monoclinic gallium oxide, substitutional carbon on the oxygen site (CO), charge state +3, total spin 1/2, O site with CN = 3 (avg. O–Ga 1.91 Å), point group ≈ C1 by DD-PBE0 on HSE06 geometries (remark: this charge is never the stable one) -> total spin population on the C atoms 0.65 electrons, total spin population on the Ga atoms 0.09 electrons, total spin population on the O atoms 0.26 electrons
silicon (Si), carbon interstitial defect (C(i)), spin-1/2 center with charge +1 and roughly C_2v symmetry by PBEsol on HSE06 geometries (remark: another electronic state than HSE06's) -> total spin population on the C atoms 0.19 electrons, total spin population on the Si atoms 0.81 electrons
3C-silicon carbide, silicon vacancy (VSi), 3C, charge state -1, S = 3/2, approximately T_d symmetry by DFT-HSE06 -> total spin population on the C atoms 2.87 electrons, total spin population on the Si atoms 0.13 electrons
α-quartz silica (P3221, No. 154), carbon interstitial defect (C(i)), -1 charge state, S = 1/2, symmetry close to C1 by PBEsol on HSE06 geometries -> total spin population on the C atoms 0.57 electrons, total spin population on the O atoms 0.34 electrons, total spin population on the Si atoms 0.10 electrons
monoclinic hafnium oxide (P21/c, No. 14), silicon-carbon pair (SiHf–CO), charge state +3, total spin 1/2, O site with CN = 3 (avg. O–Hf 2.08 Å), point group ≈ C1 by r2SCAN on HSE06 geometries -> total spin population on the C atoms 0.56 electrons, total spin population on the Hf atoms 0.11 electrons, total spin population on the O atoms 0.30 electrons, total spin population on the Si atoms 0.02 electrons
β-silicon nitride, oxygen-carbon pair (O(i)–C(N)), q = 0, S = 1/2, 3-fold coordinated N site with a mean Si–N distance of 1.74 Å, approximate Cs symmetry by DFT-HSE06 -> total spin population on the C atoms 0.13 electrons, total spin population on the N atoms 0.09 electrons, total spin population on the O atoms 0.67 electrons, total spin population on the Si atoms 0.11 electrons
cubic diamond (carbon), oxygen-vacancy complex (VC–OC), net charge -2, S = 1 spin state, roughly Cs-symmetric by DFT-HSE06 -> total spin population on the C atoms 1.98 electrons, total spin population on the O atoms 0.02 electrons
zinc-blende Si0.5Ge0.5, carbon interstitial defect (C(i)), ordered alloy phase, net charge +1, electron spin 1/2, defect symmetry ≈ C2v by r2SCAN on HSE06 geometries (remark: sensitive to the k-mesh) -> total spin population on the C atoms 0.55 electrons, total spin population on the Ge atoms 0.25 electrons, total spin population on the Si atoms 0.20 electrons